Simulation summary

D0a NbNi3 was studied in PBEsol with the coupling to phonons, where its Sommerfeld coefficient γ equals 8.08 mJ/(mol K²).